DFT results

r2SCAN on r2SCAN+rVV10 geometries run on 0.25 ML O(hcp)/Ru(0001)-(2×2), surface Ru atom (bonded to 9 Ru, and to Cl of the adsorbate; 1.2 Å below the adsorbate-free surface's top heavy atom) beside intact adsorbed WOCl4, adsorbed at a surface density of 0.99 × 10¹⁴ per cm² (remark: at best metastable, as a reacted form is lower) finished: Bader charge of Ru (ground state) = 0.12 e, Bader charge of Ru (with the core hole, counting its charge) = -0.18 e